{"compound": "V6CoSi (100) surface", "space_group": "Pm-3", "method": "r2SCAN meta-GGA", "E_surf [J m-2]": 2.59}
{"compound": "LaPdI (0001) surface", "space_group": "P-3m1", "method": "r2SCAN+rVV10", "VBM depth below vacuum [eV]": 4.74}